Formula	System	Functional	Harmonic mean of the directional hole effective masses [m0]
wurtzite MgO	[1-100], [0001] shear strain component = +1.8%	LDA	1.002